| Crystal | Space group | Case | Theory | Remark | Result | expt. |
|---|---|---|---|---|---|---|
| YAg3Ti4O12 | Im-3 | - | DFT-r2SCAN | - | magnetic Curie temperature 75 K | - |
| SnSrP | P4/nmm | holes in the valence band | r2SCAN + SOC | The undoped crystal's own electrons and holes change the coefficient by 10 μV/K or more up to 10²¹ per cm³ at 300 K, up to 10²¹ at 600 K and up to 10²¹ at 900 K, and the second set's often at heavier doping and lower temperature too. Those values, of which some even have their sign reversed, hang on the overlap, and on giving electrons and holes the same relaxation time. r2SCAN can close a real gap. HSE06 gives these bands no gap | thermoelectric power at 300 K and a carrier density of 1e+18 cm⁻³ -2 uV/K; thermoelectric power at 300 K and a carrier density of 1e+19 cm⁻³ -2 uV/K | - |
| C4H5LiO2 | C2/c | holes in the valence band | HSE06 + SOC | - | thermoelectric power at 300 K and a carrier density of 1e+21 cm⁻³ 64 uV/K | - |
| Na3ThC4O12 | R32 | - | r2SCAN shifted to the HSE06 gap | - | coefficient of direct absorption for 589 nm light 12 per μm | - |
| Nb2CrFe | Fm-3m | - | DFT-r2SCAN | - | mean spins by Hirshfeld partitioning (Cr) 0.32 μB; mean spins by Hirshfeld partitioning (Fe) 1.32 μB | - |
| ZnAgAsO4 | I-4 | substitutional manganese on the zinc site (Mn_Zn), Δμ from equilibrium with the host's decomposition products | r2SCAN with HSE06 band edges | - | formation energy with the Fermi level at midgap 0.95 eV | - |
| zirconium trichloride | P63/mcm | - | r2SCAN+D4 | - | unit-cell edge length a 6.446 Å; c 6.029 Å | a = 6.384, c = 6.134 Å (β) |
| OsCuYb2O6 | C2/m | - | r2SCAN+U | - | principal component of the electric field gradient at the osmium site -13.1 ×10²¹ V/m²; osmium electric field gradient (EFG) asymmetry parameter 0.44 | - |
| CrLiRb2S4 | Fddd | - | r2SCAN + SOC | - | magneto-crystalline anisotropy energy density K_MCA 0.013 MJ/m³; magnetic anisotropy energy (MAE) 0.018 meV per magnetic atom | - |
| Sb5Te23Se72 glass | - | - | r2SCAN+rVV10 | - | energy of formation from the elements 0.058 eV/atom | - |
| Tl2(IO3)3 | P-1 | O vacancy, site 2i at 0.41 0.2 0.41 | DD-RSH-CAM | From another starting structure this defect rearranged the whole cell, so a lower form exists, its energies are upper limits, and its levels may be wrong | (2+/0) level relative to the valence band maximum 1.72 eV; (2+/0) level's depth below the conduction band minimum 2.12 eV | - |
| ScBa2O3F | I4mm | substitutional lanthanum on the barium site (La_Ba), 2a site (0, 0, 0.28), most favorable growth conditions for the defect | r2SCAN with HSE06 band edges | further charges may be stable | formation energy with the Fermi level at midgap -0.67 eV | - |